formula	space group	system	theory	remark	result
CuHgCdInTe4	I-4, #82	temperature: 600, bands: hse06, carriers: holes, doping: 19	r2SCAN's bands fitted to HSE06's (with spin-orbit coupling)	-	E_g used (HSE06+SOC) 0.56 eV
CaGd2ThAs4	R-3m, #166	-	r2SCAN+rVV10	-	density 6.98 g/cm3; formation energy with respect to competing phases 55 meV/atom
WOF2	I4/m	-	r2SCAN+U	-	maximum magnetic moment on an individual atom 1.30 μ_B; saturation magnetic polarisation J_s 0.00 T; energy of the lowest non-ferromagnetic order relative to the ferromagnetic state -12 meV per magnetic atom
LaSc3Te6	C2/m	-	hybrid DFT (HSE06)	-	E_form -1.55 eV atom⁻¹
MgTeS3	R3c, #161	-	r2SCAN+rVV10	-	hydrostatic piezoelectric charge coefficient 26.8 pC/N; lowest principal piezoelectric d coefficient (E ∥ polar axis) -11.7 pC/N; largest shear piezoelectric strain constant 48.6 pC/N; largest squared coupling factor of the thickness-shear mode 15.8 %
NbNiOs	Pnma, #62	(001) surface plane, spin polarization neglected	DFT (r2SCAN)	-	surface energy 2.36 J m-2
LiGe3N4	Pbca	-	r2SCAN+rVV10	-	static ε_r 9.5
K12Pr10Se3S20	P2, #3	gap: HSE06, wavelength: 589, thickness: 500	r2SCAN+rVV10 with independent particles and HSE06's gap, where absorption reaches 1 per μm	by direct transitions alone, 0.30 eV above the indirect gap	optical absorption edge taken at α = 1 μm⁻¹ 1.94 eV
Nb12RhGe3	Fm-3	-	DFT (r2SCAN)	-	density 8.76 g/cm3; formation energy with respect to competing phases 45 meV/atom; atomisation energy per atom 6.22 eV atom⁻¹; total DOS at the Fermi energy 1.01 per eV per atom
GaAl2Sb3	Cc, #9	-	an independent-particle absorption spectrum (r2SCAN, shifted to HSE06's gap)	-	computed optical absorption edge minus bandgap 0.28 eV; birefringence at a wavelength of 589 nm 0.056; real refractive index (589 nm) 4.06
BiC2H2TeCl	P3	-	rev-vdW-DF2	-	density 5.10 g/cm3; formation energy with respect to competing phases 28 meV/atom
Cu2ZnTiTe4	P-42m	temperature: 600, bands: hse06, carriers: holes, doping: 19	AMSET without the carriers' screening of phonons (r2SCAN's bands fitted to HSE06's, with spin-orbit coupling)	-	S (AMSET, p = 10¹⁹ cm⁻³, T = 600 K) 381 μV K⁻¹; (S²σ)_max for hole doping (AMSET, T = 600 K) 14.7 μW/(cm K²); doping-optimised p-type AMSET power factor along the most favourable axis at 600 K 21.4 μW/(cm K²); p-type power factor anisotropy at 600 K (AMSET, best-axis peak over worst-axis value at the same doping) 14.3; maximum p-type thermoelectric figure of merit at 600 K (assumed κ_L) 0.65